First-principles data

[DFT-PBEsol] rhombohedral La2AsSb in R-3m, P substituting for Sb, 1 out of 7: density of states within about 0.4 eV of the Fermi level = 0.211 states/eV per atom
[MS-PBEl] L12 Ir3Ta, Rh substituting for Ir, 1 out of 24: density of states within about 0.4 eV of the Fermi level = 0.397 states/eV per atom
[TASK] Ta2Mo5C3N4 in P-6m2, P substituting for C (next to 3 Mo and 3 Ta), 16.7% P: density of states within about 0.4 eV of the Fermi level = 0.404 states/eV per atom
[DFT (LDA)] CuHf2Bi3 in P-4m2, As substituting for Bi (8-fold site), 1 in 12: density of states within about 0.4 eV of the Fermi level = 0.587 states/eV per atom